Simulation summary

1. amorphous oxide of In and Zn in the atomic ratio 1:1, Zn atom (bonded to 4 O and 1 H; to 4 O without the defect; 1.82 Å from the defect) at interstitial H (charge -1; as H on metal; nearest metals Zn at 1.6 Å, Zn at 1.8 Å, In at 2.6 Å, In at 2.8 Å and Zn at 3.2 Å): DFT (r2SCAN) (remark: such values missed their lab check; a learned potential made the glass; usually not the lowest form at this charge; includes a lasting rearrangement of the glass; the sign means little, as η is near 1) electric quadrupole interaction constant C_Q(⁶⁷Zn) -13.9 MHz, electric field gradient asymmetry parameter 0.98
2. H interstitial in 1:1:4 (In:Ga:Zn) amorphous In-Ga-Zn oxide, mean over 4 sites with 1 In + 1 Zn around the site, Fermi level at the conduction band minimum, against ½H2: hybrid DFT (HSE06) (remark: a learned potential made the glass; not checked against measurements) defect formation energy ΔE_f(q = -1) with q = -1 limited to hydride geometries 0.82 eV
3. one N atom replacing one O atom in amorphous In-Ga-Zn oxide (In:Ga:Zn atomic ratio 2:1:3), where the host O had bonds of 1.78 Å to Ga and 1.88 and 1.97 Å to Zn, Fermi level at the bottom of the conduction band, with respect to 1/2 N₂ and 1/2 O₂: DFT (r2SCAN) (remark: a learned potential made the glass; not checked against measurements, and a related check on crystals missed; one site in one model) E_form, charge state +1 4.68 eV, E_form, charge state -1 4.40 eV
4. wurtzite AlN with substitutional Zn (2.08% of cations) and substitutional O (2.08% of anions), fully relaxed, single Al₄₇ZnN₄₇O SQS: DFT-PBEsol (remark: the same calculation in r2SCAN+rVV10 missed its lab check) ε_xx^∞ (x ⊥ c) 4.54, high-frequency dielectric constant parallel to the c axis 4.77
5. CH₃N(CH₂)CHCHN(CH₂)CH₂ adsorbed on Ni-terminated δ-Ni₂Si(100) (axes b < a < c): rev-vdW-DF2 (remark: this method missed its lab check) formation energy relative to CH₄(g), NH₃(g) and H₂(g) 5.94 eV
6. a free-standing (110) film of 12 cation layers cut from cubic (Fm-3m) HfO2, bare, held to its symmetry: r²SCAN+rVV10 (remark: not checked against measurements; keeps its phase only while its symmetry is held; the k-mesh can miss a band edge) electron affinity from the bulk CBM, averaged over both surfaces 1.29 eV
7. pristine am-InGaZnO₄ surface, Cl atom (bonded to Zr, and to Ga of the surface) of intact adsorbed ZrCl4, adsorption density 0.86 nm⁻²: r²SCAN+rVV10 (remark: one small patch, and a learned potential made the glass) Cl-Zr bond distance 2.46 Å, bond length between adsorbate Cl and surface Ga 2.59 Å, z − z(top heavy atom of the adsorbate-free surface) 0.4 Å
8. clean W(110) surface, C atom (in C4H4; bonded to H and 2 C, and to 2 W of the surface) of reacted thiophene (split into C4H4 (on W) and S (on W)), adsorption density 0.88 nm⁻²: RPBE ΔSCF on r²SCAN+rVV10 geometries (remark: its lab check passed, but had no case like this; other products may be lower) C 1s core-electron binding energy (CEBE) from E_F on a scale anchored to one measured line 284.35 eV
9. the gas-phase dissociation SiMe3(SMe)⁺ → SiMe3 + SMe⁺: ωB97M-V//ωB97X-D3(BJ) (remark: not checked against measurements) ΔE of dissociation at 0 K 4.78 eV
10. gas-phase dissociation AlCl2(NHtBu) → AlCl(NHtBu) + Cl: PBE0-D3(BJ)//ωB97X-D3(BJ) (remark: not checked against measurements) 0 K bond dissociation energy 4.92 eV
11. alpha-quartz SiO2 (space group P3221), Zn on Si's site, net spin 2 μB at charge +2 and 1 μB at charge +1: DFT (r2SCAN) (remark: it has rearranged away from the named sites; the same atoms are lower as another defect; the spin is unsure; one charge would lose its carrier to a band; such values missed their lab check) effective phonon energy at charge +2, +2/+1 configuration coordinate 21 meV, Franck–Condon energy E_FC in final charge state +1, from the ground-state geometry of initial charge state +2 1.03 eV, Huang-Rhys parameter for charge state +1, from the relaxed geometry of charge state +2 32, effective phonon energy at charge +1, +2/+1 configuration coordinate 24 meV
12. amorphous In-Ga-Zn oxide (In:Ga:Zn = 1:2:1), O atom (bonded to 2 In and 1 Ga; 2.89 Å from the defect) at an O vacancy (charge 0; the missing O was bonded to 1 In, 1 Ga and 1 Zn; nearest metals Ga at 1.6 Å, Zn at 1.8 Å, In at 2.0 Å, Zn at 3.4 Å and Ga at 3.5 Å): HSE06 on r²SCAN geometries (remark: such values missed their lab check; a learned potential made the glass) ¹⁷O quadrupolar coupling constant C_Q 5.33 MHz